compound & space group & case & functional & remark & result \\
\hline
CrPd$_{6}$Pt & P4/mmm & substitutional Ag impurity at the Pt site (AgPt), site fraction 1/4 & rev-vdW-DF2 & doubtful: it includes the strain energy of another functional's geometry & ΔE$_{sub}$ 0.04 eV \\
CuGa$_{3}$Ir$_{4}$ (100) & I4/mmm & film thickness 10.6 Å & DFT (PBEsol) & - & N(E) within ~0.2 eV of E$_{F}$ 0.569 states/eV per atom \\
C$_{2}$Fe$_{2}$La (010) & Fddd & film thickness 6.4 Å & optB88-vdW & doubtful: it includes the strain energy of another functional's geometry & specific surface energy 1.67 J/m^2 \\
γ′-Ni3Al & Pm-3m & Mg substituting for Ni, 1 in 24 & HSE06 hybrid DFT & - & N(E) within ~0.4 eV of E$_{F}$ 0.282 states/eV per atom; near-E$_{F}$ spin polarization -12.21 %; total spin magnetic moment of the cell 7.851 μ_B; maximum local spin moment 0.689 μ_B \\
sodium hexafluorostannate & P$\bar{3}$1m & neutral F vacancy (VF), 27-atom supercell & DFT (PBEsol) & - & theoretical largest energy gap near the Fermi level 3.099 eV; theoretical HOMO-LUMO gap 0.495 eV \\
FeNiSn$_{2}$V$_{2}$ & I$\bar{4}$2d & neutral Sn antisite on the vanadium site (Sn$_\text{V}$), 24-atom supercell & DFT (PBEsol) & doubtful: the moment doesn't fit the electron count, so bands are partly filled on this k-mesh & theoretical largest energy gap near the Fermi level 0.415 eV; theoretical HOMO-LUMO gap 0.000 eV \\
FePt$_{3}$ & P4/mmm & substitutional Zn impurity at the Pt site (ZnPt) (site 2 of 2), site fraction 1/24 & DFT (PBEsol) & - & ΔE$_{sub}$ -0.53 eV \\
Zr3Pd4Sb4 & P1 & - & MS1 & - & N(E) within ~0.4 eV of E$_{F}$ 0.326 states/eV per atom \\
AlMgRhZr & F$\bar{4}$3m & neutral Rh antisite on the Mg site (RhMg), 32-atom supercell & DFT (PBEsol) & - & theoretical largest energy gap near the Fermi level 0.217 eV; theoretical HOMO-LUMO gap 0.000 eV \\
InPtRhSc (100) & I$\bar{4}$m2 & film thickness 8.5 Å & HSE12s & - & work function Φ 3.96 eV \\
Ag$_{4}$Al$_{3}$La$_{2}$Zn & C222 & neutral La antisite on the Al site (LaAl) (5-fold site), 30-atom supercell & r2SCAN meta-GGA & - & N(E) within ~0.4 eV of E$_{F}$ 0.589 states/eV per atom \\
Ca$_{3}$Ge$_{2}$In$_{3}$Ir (10$\bar{1}$0) & P$\bar{6}$2m & film thickness 19.0 Å & optB88-vdW & - & N(E) within ~0.2 eV of E$_{F}$ 0.615 states/eV per atom \\
Sr2TiTaO6 & Fm-3m & neutral Sr-on-Ti antisite, 40-atom cell & PBEsol+DMFT & - & largest local d moment surviving at long times in the paramagnet 0.202 μ_B; largest unscreened (instantaneous) d-shell local moment 1.260 μ_B \\
Ni$_{3}$V$_{2}$ & Cmcm & - & r2SCAN meta-GGA & doubtful: it includes the strain energy of another functional's geometry & formation energy from the elements -0.18 eV per atom \\
LaPtGeSi & P21/m & - & r2SCAN+D3(BJ)-ATM+SOC & - & N(E) within ~0.2 eV of E$_{F}$ 0.341 states/eV per atom \\
Y2Ni2O5 & P42/m & - & r2SCAN meta-GGA & - & formation energy from the elements -2.62 eV per atom \\
CuSiSr$_{2}$ & R3m & neutral Sr vacancy (VSr) (site 2 of 2), 28-atom supercell & OFR2 & - & N(E) within ~0.4 eV of E$_{F}$ 0.661 states/eV per atom \\
Ag$_{2}$Pd$_{3}$Sn (001) & P2/m & film thickness 20.8 Å & optPBE-vdW & - & work function Φ 4.87 eV \\
HfIr$_{6}$Si$_{4}$ & P$\bar{6}$m2 & - & r2SCAN meta-GGA & - & cell parameter a 6.962 Å; unit-cell edge length c 3.762 Å \\
Fe$_{4}$Ni$_{7}$Pt$_{3}$ & P4/mmm & - & DFT (PBEsol) & - & bulk modulus 229 GPa \\
CsRb3Au4 & R-3m & (10-10) surface, 8.3 Å film & HSE06 hybrid DFT & - & specific surface energy 0.16 J/m^2 \\
ditantalum silicide & I4/mcm & substitutional Li impurity at the Si site (LiSi), site fraction 1/8 & HSE06 hybrid DFT & doubtful: it includes the strain energy of another functional's geometry & ΔE$_{sub}$ 2.79 eV \\
Co$_{2}$GeLaN & Cmcm & - & DFT (PBEsol) & - & bulk modulus 158 GPa \\
Nb$_{4}$NiP (101) & P4/mcc & film thickness 7.7 Å & HISS & - & theoretical energy gap 0.00 eV \\
Pd6Sb2P & P-62m & (10-10) surface, 18.0 Å film & r2SCAN meta-GGA & - & specific surface energy 0.69 J/m^2 \\
Na2AgAuTe2 & P-6m2 & (11-20) surface, 7.0 Å film & DFT (PBEsol) & - & valence band maximum below the vacuum level 4.96 eV \\
Cu$_{6}$S$_{4}$Se$_{3}$TeV$_{2}$ & Cm & - & PET-MAD-S 1.6 (machine-learned potential) & - & atomic volume 21.2 Å3/atom \\
rock-salt lead polonide (110) & - & film thickness 9.3 Å & r2SCAN meta-GGA & - & specific surface energy 0.23 J/m^2 \\
Ca2NiCu & R3m & (11-20) surface, 4.0 Å film & HSE06 hybrid DFT & - & work function Φ 3.22 eV \\
Al$_{2}$As$_{4}$BIn & R3m & neutral As antisite on the Al site (AsAl) (site 2 of 2), 32-atom supercell & HSE06 hybrid DFT & - & theoretical HOMO-LUMO gap 0.000 eV \\
NbSi$_{4}$Ti (100) & C2/m & film thickness 6.8 Å & r2SCAN+SOC & - & work function Φ 4.34 eV \\
β-MgMoO4 & C2/m & P substituting for Mg (site 1 of 2), 12.5% P & B3LYP & doubtful: differences from other cells or methods may come from unequal k-meshes, smearings or other settings & maximum local spin moment 0.470 μ_B \\